DFT results

Calculations on a surface N atom (bonded to H and Si, and to Si of the adsorbate; accepting an H bond from N, donating an H bond to N; level with the adsorbate-free surface's top heavy atom) beside the adsorbed product of the step N-H* + Si(nPr)(OMe)3 → N-Si(nPr)(OMe)2* + MeOH on β-Si3N4(0001) (6.0 NH2/nm², 6.0 NH/nm²) (coverage 0.67 per nm²) with r2SCAN on r2SCAN+rVV10 geometries (remark: the product may have lower forms) yield a ground-state Bader charge of N of -2.02 e and a q_Bader(N) with the core hole (hole charge included) of -1.59 e. With r2SCAN on r2SCAN+rVV10 geometries, we obtain for an N atom (in C2H6N; bonded to 2 C, and to 2 Mo of the surface) of the adsorbed product of the step Ti(NMe2)4 → Ti(NMe2)3* + NMe2* on bare Mo(110) (coverage 0.89 per nm²) (remark: the product may have lower forms) a ground-state Bader charge of N of -1.23 e, a q_Bader(N) with the core hole (hole charge included) of -1.19 e and a change in adsorbate Bader electron population from the ground state to the core-hole state (overestimates electron transfer) of 0.60. With DFT-r2SCAN, we obtain for N_i-Sn_Hf in monoclinic HfO2 in P2_1/c (charge -3, on the O site with 3 Hf at 2.04 to 2.14 Å, atom: N with 3 Hf at 2.12 to 2.24 Å, 1 Sn at 2.14 Å and 5 O at 2.45 to 2.74 Å, part of the defect) a ground-state Bader charge of N of -1.58 e. With DFT-r2SCAN, we obtain for H_i-F_O in sinoite (Si2N2O) (charge -2, atom: N with 3 Si at 1.69 to 1.90 Å, 2.4 Å from the defect) a ground-state Bader charge of N of -2.27 e and a Bader charge difference Δq of N (defective minus pristine crystal) of 0.04 e. With r2SCAN on r2SCAN+rVV10 geometries, we obtain for an N atom (in a molecule with no bond to the surface; bonded to 2 H and 2 C; donating 2 H bonds to O) of intact adsorbed HNMe2 on α-quartz SiO2(0001) with 9.7 geminal silanols per nm² (coverage 0.70 per nm²) a ground-state Bader charge of N of -1.22 e, a q_Bader(N) with the core hole (hole charge included) of -1.21 e and a change in adsorbate Bader electron population from the ground state to the core-hole state (overestimates electron transfer) of 0.15. Calculations on a surface N atom (bonded to 3 Al, and to In of the adsorbate; level with the adsorbate-free surface's top heavy atom; one of 2 alike) beside reacted InMe3 (split into CH3In (on N) and 2 × CH3 (on Al)) on clean AlN(10-10) slab (coverage 1.08 per nm²) with r2SCAN on r2SCAN+rVV10 geometries (remark: other products may be lower) yield a ground-state Bader charge of N of -2.19 e and a q_Bader(N) with the core hole (hole charge included) of -1.68 e. Calculations on H_i-Zn_Ga in GaN (charge 0) with DFT-r2SCAN yield an atoms-in-molecules (AIM) charge of one nitrogen atom 1.9 Å from the defect's center of -1.45 e, a 3-atom average of the N net atomic charge (Bader) at 2.2 Å from the defect center of -1.60 e, a 3-atom average of the Ga net atomic charge (Bader) at 3.0 Å from the defect center of 1.62 e, a 3-atom average of the Ga net atomic charge (Bader) at 3.2 Å from the defect center of 1.62 e, a 3-atom average of the Ga net atomic charge (Bader) at 3.5 Å from the defect center of 1.60 e and an atoms-in-molecules (AIM) charge of one nitrogen atom 3.5 Å from the defect's center of -1.63 e. With DFT-r2SCAN, we obtain for S_N in zinc blende BN (charge +1, atom: N with 4 B at 1.53 to 1.58 Å, 2.6 Å from the defect) a ground-state Bader charge of N of -2.18 e and a Bader charge difference Δq of N (defective minus pristine crystal) of 0.01 e. With r2SCAN on r2SCAN+rVV10 geometries, we obtain for an N atom (bonded to H, and to 3 Ir of the surface) of intact adsorbed NH on bare Ir(111) (coverage 0.98 per nm²) a ground-state Bader charge of N of -1.01 e, a q_Bader(N) with the core hole (hole charge included) of -1.10 e and a change in adsorbate Bader electron population from the ground state to the core-hole state (overestimates electron transfer) of 0.92. With r2SCAN on r2SCAN+rVV10 geometries, we obtain for an N atom (bonded to 3 F, and to Ru of the surface) of intact adsorbed NF3 on (0001) face of ruthenium with 25% of its hcp hollows filled by oxygen in a 2×2 superstructure (coverage 0.99 per nm²) (remark: at best metastable, as a reacted form is lower) a ground-state Bader charge of N of 0.77 e, a q_Bader(N) with the core hole (hole charge included) of 0.33 e and a change in adsorbate Bader electron population from the ground state to the core-hole state (overestimates electron transfer) of 1.01. Calculations on C on O's site next to N on O's site in beta-Ga2O3 in C2/m (charge +1, on the O site with 3 Ga at 1.84 to 1.94 Å, atom: N with 1 C at 1.30 Å and 2 Ga at 1.93 to 2.08 Å, part of the defect) with DFT-r2SCAN yield a ground-state Bader charge of N of -1.45 e. Calculations on an N atom (bonded to 2 C and Hf) of intact adsorbed HfCp(NMe2)3 on clean C54-TiSi2(001) (coverage 0.64 per nm²) with r2SCAN on r2SCAN+rVV10 geometries (remark: the thin slab distorts; the surface is metastable, as it has a lower form; partly dissociated, with a bond stretched by over 18%) yield a ground-state Bader charge of N of -1.26 e.